First-principles data

PBE0 gives Ga6P3Sb2As (C2, No. 5) (remark: doubtful: it includes the strain energy of another functional's geometry) a mixing energy relative to Ga2PSb and Ga2PAs in the P-4m2 structure of 4.445 meV per atom.